Computed values

compound & case & functional & remark & result \\
\hline
reaction Si3H8* → SiH3SiH2* + SiH3* on Si-terminated MnP-type RhSi(011) (axes b < a < c) precovered with 4.4 CH2CHCH2 per nm² & 1.58 nm² cell & harmonic transition-state theory on RPBE//rev-vdW-DF2 & no saddle, and the path may rise further; the reactant is unbound in this method, so this means little & log10 of the forward rate constant in s⁻¹ (200 °C) -14.9; log10 of the forward rate constant in s⁻¹ (300 °C) -9.8; log10 of the forward rate constant in s⁻¹ (400 °C) -6.3 \\
CH$_{3}$Cl* → CH$_{3}$* + Cl* on D0₂₃-ZrAl$_{3}$(110), Al-terminated & - & harmonic transition-state theory on rev-vdW-DF2 & this method missed its lab check on barriers & log10 of the forward rate constant in s⁻¹ (200 °C) 9.6; log10 of the forward rate constant in s⁻¹ (300 °C) 10.2; log10 of the forward rate constant in s⁻¹ (400 °C) 10.7; log10 of the backward rate constant in s⁻¹ (300 °C, per site at unit coverages) -7.4; log10 of the reaction probability per collision from the gas (300 °C) -1.3 \\
reaction Ir(CH2CHCHCH2)(Cp)* → Ir(CH2CHCHCH2)* + (Cp)* on Ir(211) precovered with 1.6 (Cp) per nm² & 1.82 nm² cell & harmonic transition-state theory on r2SCAN+rVV10//rev-vdW-DF2 & the same calculation in rev-vdW-DF2 missed its lab check on clean surfaces' barriers; the barrier may be too high, as the path starts above the reactants' lowest state; DFT didn't follow the whole path; may be too fast, as any rise to the separated fragments isn't counted & log10 of the forward rate constant in s⁻¹ (200 °C) -3.5; log10 of the forward rate constant in s⁻¹ (300 °C) -0.8; log10 of the forward rate constant in s⁻¹ (400 °C) 1.1; log10 of the reaction probability per collision from the gas (300 °C, if the layer doesn't block it) 0.0 \\
reaction Ni(tmeda)Cl2* → NiCl2* + tmeda* on Al/Ni-terminated NiAl(110) precovered with 5.5 C2H5 per nm² & 1.64 nm² cell, tmeda: tetramethylethylenediamine & harmonic transition-state theory on rev-vdW-DF2 & this method missed its lab check on clean surfaces' barriers; the layer has a lower arrangement that the search missed; the search may have missed a lower arrangement of the layer; DFT didn't follow the whole path; may be too fast, as any rise to the separated fragments isn't counted & log10 of the forward rate constant in s⁻¹ (200 °C) 6.3; log10 of the forward rate constant in s⁻¹ (300 °C) 7.6; log10 of the forward rate constant in s⁻¹ (400 °C) 8.5 \\